[r2SCAN50] MgLuAlO4 (Imma), under uniaxial strain of +2% in the [010] direction, other dimensions fixed: calculated smallest direct gap = 8.261 eV